First-principles data

We ran r²SCAN on the (001) surface of Be3Ni2Zr (Cmmm, No. 65) (without spin polarization) and found that its γ_surf is 2.37 J/m2.